Zn5TeSe4 (I-4m2) was studied in r2SCAN, where its refractive indices for light polarised (across c) equals 2.600 and its refractive indices for light polarised (along c) equals 2.593.